Calculated properties

r2SCAN ΔSCF on r2SCAN+rVV10 geometries predicts that a surface O atom (bonded to 2 Si; 4.0 Å below the adsorbate-free surface's top heavy atom) beside reacted Hf(OiPr)4 (split into C9H21HfO3 (on O) and C3H7O (on Si)) on amorphous SiO2 with 4.1 Si-CH3 per nm² (coverage 0.34 per nm²) (remark: its lab check passed, but had no case like this; one small patch, and a learned potential made the glass; other products may be lower) has an O 1s core ionization energy (relative to the vacuum level of the surface with no adsorbate, calibrated using one experimental peak) of 537.45 eV, an E<sub>B</sub>(O 1s) − E<sub>B</sub>(substrate O 1s) of 0.11 eV, an initial-state term of ΔE<sub>B</sub>(O 1s) relative to the substrate line of 0.13 eV and a final-state term of ΔE<sub>B</sub>(O 1s) relative to the substrate peak of -0.02 eV.

rev-vdW-DF2 predicts that the band of the symmetric N-C stretch of CH3 bonded to N (one mode per cell) at the reacting site after the step SiMe3(NMe2) → SiMe3* + NMe2* on bare MgO(100) surface (1.4 nm² cell) (remark: not checked against measurements; the product may have lower forms) has an infrared intensity per cell for polarization perpendicular to the surface of 8.6 km/mol.

PW6B95-D3(BJ)//ωB97X-D3(BJ) gives the gas-phase ligand exchange HfH2(CH3O)2 + SiH4 → HfH3(CH3O) + SiH3OCH3 (remark: not checked against measurements; the saddle lies below the separated products) an activation enthalpy ΔH‡ at 298 K for the singlet pathway from isolated reactants of 53.3 kJ/mol.

DFT-r2SCAN predicts that V on Ru's site in amorphous Ru80P20 (mean over sites) (remark: a learned potential made the glass) has a net atomic charge of V from Bader analysis of 1.19 e, a volume of the Bader basin of V of 9.3 Å3, a μ(V) of 0 μ_B and a separation of the vanadium atom from its closest neighbor of 2.43 Å.

RPBE//rev-vdW-DF2 gives the reaction Co(acac)2(g) + 4 SiH3Cl(g) → CoSi2(s) + 3/2 CH3CCC(CH3)O(g) + 2 SiCl2(g) + 5/2 CO(g) + 17/2 H2(g) (acac: acetylacetonate) (remark: this method missed its lab check, putting depositions too far uphill) an E<sub>elec</sub>(products) − E<sub>elec</sub>(reactants) of 6.88 eV, a Gibbs reaction energy at 200 °C, all gases at 1 bar each of -0.53 eV, a Gibbs reaction energy at 300 °C, all gases at 1 bar each of -1.85 eV and a Gibbs reaction energy at 400 °C, all gases at 1 bar each of -3.18 eV.

RPBE//rev-vdW-DF2 predicts that the reaction Al(C2H5)3* → Al(C2H5)2* + C2H5* on Al/Ni-terminated NiAl(110) precovered with 3.0 (EtCp) per nm² (1.64 nm² cell) has a transition-state energy relative to the gas-phase reactant of 1.49 eV.

RPBE//rev-vdW-DF2 predicts that AlCl3(a) → AlCl2(a) + Cl(a) on Al-terminated Al3Ta(110) predosed to a coverage of 5.7 I atoms/nm² (surface cell area 1.4 nm²) (remark: any barrier to entering the layer is left out) has a transition-state energy relative to the gas-phase reactant of 0.75 eV.

DD-PBE0 on HSE06 geometries gives the Ta-In pair (TaHf–InHf) in monoclinic HfO<sub>2</sub> [P2<sub>1</sub>/c, No. 14] (charge +1, spin 1/2, about C1 symmetry, nucleus: O with 2 Hf at 2.14 to 2.23 Å and 1 In at 2.20 Å, with the most spin) an isotropic hyperfine parameter a for ¹⁷O of -44.1 MHz, an axial component of the ¹⁷O hyperfine tensor, (A∥ − A<sub>iso</sub>)/2 of -122 MHz, a ¹⁷O nuclear quadrupole coupling e²Qq/h of -13.8 MHz and a spin-up minus spin-down electron count in the atom's Voronoi cell of 0.820 electrons.

HSE06//r2SCAN+rVV10 predicts that the reaction O(surface) + 2 HCl(g) → 2 Cl(surface) + H2O(g) on initially bare Cu<sub>2</sub>O(111) with 4.8 O per nm² removed and 2 Cl put in place of each (1.24 nm² cell) (remark: not checked against measurements; a rebuilt layer, which a real surface needn't reach) has a mean energy change of the reaction on going from zero to this coverage of -2.33 eV and an incremental reaction energy, averaged from 2.4 per nm² up to this coverage of -2.37 eV.

DFT-HSE06 gives a Pb dopant on an Al site (PbAl) in ordered AlSb<sub>0.125</sub>As<sub>0.875</sub> [F-43m, No. 216] (an ordered alloy, on the 16e site with 4 As neighbours at a mean 2.48 Å, with the pure elements as reservoirs) (remark: not checked against measurements) a defect formation energy at mid-gap of 1.87 eV, a defect charge state q (E<sub>F</sub> at midgap) of 1 e, an E<sub>f</sub>(q = +1, E<sub>F</sub> = E<sub>VBM</sub>) of 1.03 eV, an E<sub>f</sub>(q = 0, E<sub>F</sub> = E<sub>VBM</sub>) of 2.24 eV and an E<sub>f</sub>(q = -1, E<sub>F</sub> = E<sub>VBM</sub>) of 3.87 eV.

r2SCAN+rVV10 predicts that polar o-ZrO<sub>2</sub> co-doped on the cation sublattice with Y (12.5%) and W (6.25%) (stress-free, one quasi-random Zr26Y4W2O64 cell, uniform polarization reversal with oxygen crossing the cation planes, through Pbcm) (remark: not checked against measurements) has a polarisation switching barrier of 152.9 meV per formula unit, an energy difference between the reversed and initial states at fixed dopant positions of 2.1 meV per formula unit and a switched charge density along c divided by two (P<sub>s</sub>) of 69.9 μC/cm2.

r2SCAN on HSE06 geometries predicts that the Ni-In pair (Ni<sub>i</sub>–In<sub>Si</sub>) in diamond cubic Si (charge 0, spin 1/2, about Cs symmetry, nucleus: Si with 4 Si at 2.33 to 2.36 Å, 4.47 Å from the atom with the most spin, mean of 2 alike) has a spin-up minus spin-down electron count in the atom's Voronoi cell of 0.022 electrons.

G0W0 from r2SCAN + r2SCAN relaxation energies predicts that the Ar interstitial (Ar<sub>i</sub>) in ordered Hf<sub>0.5</sub>Zr<sub>0.5</sub>O<sub>2</sub> [P-1, No. 2] (an ordered alloy) (remark: the carriers may be the host's own; a lower state may be missing; the host's gap may be too narrow; the carriers probably lie mostly on the host's atoms; not converged with the cell's size; not checked against measurements) has an E(2+/0) - E<sub>VBM</sub> of 1.68 eV.

DFT-r2SCAN predicts that a Ga atom (bonded to 4 O; 3.18 Å from the defect) at two interstitial H from a split H2 (charge 0; as one H on metal and a hydroxyl; the metals nearest to either H are Zn at 1.6 Å, Zn at 2.5 Å, In at 2.6 Å, In at 2.6 Å and In at 2.8 Å) in non-crystalline In–Ga–Zn oxide with [In]:[Ga]:[Zn] = 1:1:2 (remark: such values missed their lab check; a learned potential made the glass) has a NQCC C_Q for Ga-71 of 22.7 MHz and a quadrupole asymmetry parameter η of 0.42.

r2SCAN ΔSCF on HSE06 geometries predicts that an O atom (bonded to 3 Zr at 2.00 to 2.39 Å; 1.6 Å from the defect's centre; 2.0 Å into the amorphous ZrO2 from the interface) at an O vacancy (charge +1; spin moment 1 μB; 2.8 Å into the amorphous ZrO2 from the interface) in a stack of a-ZrO<sub>2</sub>/a-SiO<sub>2</sub> stack (remark: atoms' shifts narrowly missed their lab check; one small model of the interface; the mean of any spin-split line; includes a wider rearrangement of the stack; atoms move off their sites) has an O 1s BE shift vs. the same atom without the defect of -0.28 eV.

DFT-HSE06 gives a Cr dopant on a Ta site (CrTa) in ferroelectric SrBi<sub>2</sub>Ta<sub>2</sub>O<sub>9</sub> (remark: less sure for a partly filled d or f shell; a charge may not be stable; the host's gap is unsure; this method missed its lab check) an E(0/-) - E<sub>VBM</sub> of 1.34 eV, an E<sub>CBM</sub> - E(0/-) of 2.42 eV, an E(-/2-) - E<sub>VBM</sub> of 1.53 eV and an E<sub>CBM</sub> - E(-/2-) of 2.23 eV.

DFT-HSE06 predicts that an interstitial O<sub>2</sub> molecule in a-InGaZnO of composition In:Ga:Zn = 2:1:1 (at a site beside a void where it rests at charge 0 as a triplet O2 molecule, with O bonded to In at 2.56 Å, and O bonded to no metal) (remark: a learned potential made the glass; not checked against measurements, and a related check on crystals missed; one site in one model) has an effective electron–electron correlation energy U of 0.29 eV.

RPBE ΔSCF on r2SCAN+rVV10 geometries predicts that a surface Ti atom (bonded to 3 N, and to N of the adsorbate; 0.7 Å above the adsorbate-free surface's top heavy atom) beside intact adsorbed NH2 on NH-terminated TiN(111) (1 ML of NH on the sites of the next N layer) (coverage 1.08 per nm²) (remark: its lab check passed, but had no case like this; an idealized termination; its calibration, in a metal, may not carry over; at best metastable, as a reacted form is lower; a bond of the surface opens) has a Ti 2p3/2 binding energy (referenced to the Fermi level, calibrated to one measured line) of 455.47 eV.

DFT (LDA) predicts that Co at the Σ27 (115)[1-10] symmetric tilt grain boundary of fcc Cu (substituting for Cu, 1.0 solute atoms per nm²) (remark: may depend on the cell's size; the solute's site lies off the boundary plane) has a magnetic moment of the Co impurity of 1.20 μ_B.

ωB97M-V/SMD//B3LYP-D4 gives the aqueous cleavage of the Si-O bond of Si(CH3)F2-OSiH3 (a cluster model of a low-k organosilicate) by water (helped by H3PO4) (3 further explicit waters, etchant at 1 mol/L, associative path) (remark: this method missed its lab check; the change with temperature is unreliable) a maximum Gibbs energy rise from the reactants or any minimum to a later transition state at 80 °C of 72.4 kJ/mol, a base-10 logarithm of the per-bond Eyring rate in s⁻¹ at 80 °C and an etchant concentration of 1 mol L⁻¹ of 2.2, a maximum Gibbs energy rise from the reactants or any minimum to a later transition state at 160 °C of 89.0 kJ/mol and a base-10 logarithm of the per-bond Eyring rate in s⁻¹ at 160 °C and an etchant concentration of 1 mol L⁻¹ of 2.2.

BEEF-vdW on rescaled rev-vdW-DF2 geometries gives inward migration of atomic nitrogen at the (100) surface of molybdenum (1.3 N atoms/nm², from its most stable site on the surface to that up to 2.15 Å deep) (remark: the same calculation in rev-vdW-DF2 missed its lab check; run without spin, though it may be magnetic) an overall activation energy (no ZPE) of 3.87 eV.

HISS predicts that the Mg-Ge pair (MgC–GeC) in diamond (C) (net spin 1 μB at charge +1 and 0 μB at charge 0) (remark: it has rearranged away from the named sites; such values missed their lab check) has an E<sub>em</sub> for electron capture at q = +1 (vertical, if radiative) of 4.97 eV, an E<sub>abs</sub> for electron photoemission to the conduction band from q = 0 (vertical) of 5.53 eV, a vertical emission energy for recombination of a valence band hole with the defect in charge state 0 of 0.49 eV and a vertical valence-band-to-defect transition energy, initial charge +1 of 1.05 eV.

RPBE//rev-vdW-DF2 gives SiHCl2 adsorbed on Ni/Si-terminated NiSi(111) precovered with 1.9 Me-amd per nm² (1.54 nm² cell, Me-amd: N,N'-dimethylacetamidinate) (remark: the same calculation in rev-vdW-DF2 missed its lab check on clean surfaces; the layer rearranges into a higher form than its reference, and a lower one may exist; the search may have missed a lower arrangement of the layer) a formation energy relative to HCl(g), SiH<sub>4</sub>(g) and H<sub>2</sub>(g) of -2.24 eV.

optB86b-vdW on r2SCAN geometries predicts that Bi on N's site in HfN [Fm-3m] (rich limits set by the pure elements or spontaneous vacancies, ignoring other compounds) (remark: not checked against measurements) has a defect formation energy of dissolved Bi, Hf-rich chemical potentials, bulk Bi reference of 8.75 eV and a defect formation energy of dissolved Bi, N-rich chemical potentials, bulk Bi reference of 10.41 eV.

DFT-r2SCAN predicts that an interstitial H defect in the near-interface region of a HfO<sub>2</sub>/SiO<sub>2</sub>/Si<sub>0.5</sub>Ge<sub>0.5</sub>(001) stack with the Si<sub>0.5</sub>Ge<sub>0.5</sub> strained to match Si (1.3 Å into the amorphous SiO2 from interface 1, the upper (001) face of Si0.5Ge0.5 against SiO2, bonded to 1 Si at charge +1, bonded to 1 Si at charge -1) (remark: one site in one model; one charge is only metastable; its rebonding leaves an atom further out short of a bond; not converged with the cell's size; the same calculation in HSE06 missed its lab check) has a defect transition level (+1/0) above E<sub>V</sub> of Si<sub>0.5</sub>Ge<sub>0.5</sub> of -0.01 eV and a defect transition level (+1/-1) above E<sub>V</sub> of Si<sub>0.5</sub>Ge<sub>0.5</sub> of -0.16 eV.

r2SCAN+rVV10 predicts that the reaction O-SiH2(NEt2)* + H2O → O-SiH2(OH)* + HNEt2 (co-reactant's ligand exchange; following O-H* + SiH2(NEt2)2 → O-SiH2(NEt2)* + HNEt2; the grafted Si is bonded to one O of the surface) on hydroxylated α-Al2O3(0001), with 15.3 bridging OH per nm² (1.37 nm² cell) (remark: charges from the smooth valence density) has a Bader atomic charge on the reacting Si centre at the saddle point of 2.89 e, a Bader atomic charge on the reacting N centre at the saddle point of -1.41 e, a Bader atomic charge on the reacting O centre at the saddle point of -1.33 e and a Bader atomic charge on the reacting H centre at the saddle point of 0.55 e.

r2SCAN molecular dynamics predicts that the recoil ejection of AlBr from the surface of (111) surface of aluminum, initially bare, with 3.6 bromine atoms added per square nanometer (kick along the outward normal to the group AlBr as a whole with ligands that it shared with its neighbours, which has 9 Al-Al and 1 Br-Al bonds to the surface and whose Al lies 2.66 Å below the highest atom, 0.83 nm² cell at 0 K, one trajectory after a recoil of 3.212 eV) has a force on the AlBr group directed back towards the surface at 23.01 fs of 0.76 eV/Å, a force on the AlBr group directed back towards the surface at 44.76 fs of 0.78 eV/Å, a force on the AlBr group directed back towards the surface at 70.07 fs of 1.17 eV/Å, a force on the AlBr group directed back towards the surface at 97.34 fs of 1.31 eV/Å, a force on the AlBr group directed back towards the surface at 132.4 fs of 1.19 eV/Å and a force on the AlBr group directed back towards the surface at 183.05 fs of 0.60 eV/Å.

r2SCAN+rVV10 predicts that the reaction PH2* + H* → PH* + H2(g) (elimination from an adsorbed fragment; the group's H leaves with the other site's H) at two bonded surface atoms (Ge-PH2 and Ge-H) on silicon (110) passivated with hydrogen except at the sites involved (1.25 nm² cell) (remark: not checked against measurements; the path's product lies well above the lowest) has an activation barrier for the reverse reaction, starting from the adsorbed products of 0.06 eV.

DFT-r2SCAN gives an oxygen vacancy with F added, close to the interface between Al<sub>2</sub>O<sub>3</sub> and In-terminated InAs(001) (0.4 Å into the amorphous Al2O3 from interface 1, the upper cation-terminated (001) face of InAs against Al2O3) (remark: one site in one model; includes a wider rearrangement of the stack; a lower structure may be missing; not checked against measurements) an E<sub>b</sub>,F (positive if bound) w.r.t. interstitial F 3.4 Å into amorphous Al<sub>2</sub>O<sub>3</sub> at E<sub>F</sub> = E<sub>V</sub>(InAs) of 1.99 eV, a F binding energy, E<sub>F</sub> at the center of the InAs band gap, reference interstitial F 3.4 Å into amorphous Al<sub>2</sub>O<sub>3</sub>, positive when bound of 1.99 eV and an E<sub>bind</sub>(F) referenced to F interstitial 3.4 Å deep in a-Al<sub>2</sub>O<sub>3</sub>, E<sub>F</sub> = E<sub>C</sub> of InAs, positive for binding of 1.99 eV.

r2SCAN + T-matrix gives a Pt dopant on a Si site (PtSi) in 3C-SiC [F-43m, No. 216] (charge +1, 1 unpaired electron) (remark: not checked against measurements; the defect's scattering is probably a little low; a charged defect's resonance can depend on the cell's size; leaves out scattering by the defect's spin or reorientation; rough, as its electronic state depends on the k-points; sensitive to a small gap between the defect's levels) a lowest-lying phonon scattering resonance frequency, phase-shift derived, sharp or broad of 2.2 THz.

r2SCAN molecular dynamics predicts that a primary knock-on selenium atom in WSe<sub>2</sub> (2H polytype, bonded to 3 W, 150-atom cell at 0 K, at r2SCAN+rVV10's lattice, kicked about 3° off the line of one of its bonds, away from that neighbour, 98° from pointing at a bonded neighbour, 133° from the c axis, on a line that passes 2.3 Å from the Se atom 3.0 Å ahead, one trajectory after a recoil of 10.9 eV) has a time of maximum potential energy of 95.5 fs, a displacement of the primary knock-on atom from its lattice site at maximum potential energy of 2.98 Å, a Se–Se distance of closest approach in the simulation cell of 2.12 Å, a d<sub>min</sub>(Se–W) reached in the cell of 2.31 Å and a W–W distance of closest approach in the simulation cell of 2.97 Å.

r2SCAN with semicore states gives an O atom (bonded to 3 Ga at 1.85 to 1.90 Å) in gallium zinc oxide (amorphous, 2 Ga per 1 Zn) (defect-free, quenched sample 6) (remark: such values missed their lab check; a learned potential made the glass) a ¹⁷O NMR quadrupolar coupling parameter C_Q of 5.77 MHz.